First-principles data

C1 Si1 (F-43m), Ni dopant on the Si sublattice at the C-core Lomer dislocation (pure edge), Burgers vector 1/2⟨110⟩, line along ⟨110⟩, glide plane (001), core structure: 5/7 ring, one defect per 12.3 Å of line by HSE06 on r²SCAN geometries (remark: not checked against measurements; the crystal between the cell's cores is strongly sheared) -> lowest-formation-energy charge state in the dislocation core, EF at midgap -1 e, equilibrium charge state q in the bulk for EF = E_VBM + Eg/2 -1 e, ε(+1/-1) − E_VBM,bulk at the core 1.03 eV, ε(-1/-2) − E_VBM,bulk at the core 1.47 eV, bulk defect level (+2/+1) above Ev 0.06 eV, bulk defect level (+1/0) above Ev 0.50 eV